Simulation summary

We ran r2SCAN+rVV10 with HSE06 band edges on orthorhombic LaGaO3 (110) on top of antifluorite Li2O (111) and found that its valence-band edge of LaGaO3 above that of Li2O is -1.52 eV and its conduction-band edge of LaGaO3 above that of Li2O is -2.68 eV.